DFT results

clean anatase TiO$_2$(101) surface, I atom (bonded to Si, and to Ti of the surface; one of 2 alike) of intact adsorbed SiH2I2, surface coverage 0.86 nm⁻² by HSE06 ΔSCF on r²SCAN+rVV10 geometries (remark: its lab check passed, but had no case like this; at best metastable, as a reacted form is lower) -> I 3d5/2 core-level binding energy (CLBE, from the surface's pre-adsorption vacuum level, aligned to one measured peak) 626.26 eV
clean TiN(100), I atom (bonded to Ti of the surface) of reacted SiI4 (split into I3Si (on Ti) and I (on Ti)), surface coverage 0.86 nm⁻² by PBEsol ΔSCF on r²SCAN+rVV10 geometries (remark: its lab check passed, but had no case like this; other products may be lower) -> I 3d5/2 binding energy (referenced to the Fermi level, calibrated to one measured line) 618.92 eV
α-cristobalite SiO2(101) with 4.9 single silanols per nm², I atom (in H2IO3Si; bonded to Si; accepting an H bond from O) of the adsorbed product of the step O-SiH2I* + O3 → O-SiHI(OOOH)* (earlier: SiH2I2 binds at O-H and loses I as HI), coverage 0.61 per nm² by r²SCAN ΔSCF on r²SCAN+rVV10 geometries (remark: its lab check passed, but had no case like this; the product may have lower forms) -> I 3d5/2 core-level binding energy (CLBE, from the surface's pre-adsorption vacuum level, aligned to one measured peak) 626.51 eV